Calculations on GaAgRbF5 in #47 with LMBJ yield an average electron effective mass of 0.83 m_e.